Calculated properties

DFT-PBEsol gives the band of the O-H stretch of hydrogen-bonded OH bonded to Ga and In (the higher in wavenumber of 2 such; one mode per cell) at the reacting site before the step O-SiH2(NEt2)* + H2O → O-SiH2(OH)* + HNEt2 (earlier: SiH2(NEt2)2 binds at O-H and loses NEt2 as HNEt2) on amorphous InGaZnO4 with 6.9 OH per nm² (1.2 nm² cell) (remark: not checked against measurements; one small patch, and a learned potential made the glass) an infrared band strength per cell for out-of-plane polarisation of 11 km/mol.

DFT-PBEsol gives the band of the rock of CH3 bonded to C (mixed with the rock of CH2 bonded to C and N; the 4th highest in wavenumber of 7 such; 3 modes per cell) at the reacting site after the step O-H* + Hf(NEt2)4 → O-Hf(NEt2)3* + HNEt2 on α-cristobalite SiO2(101) surface with 4.9 single silanol groups per nm² (A_cell = 1.6 nm²) (remark: not checked against measurements; the product may have lower forms; rough, from few k-points) an IR intensity per cell summed over both in-plane directions of 27 km/mol.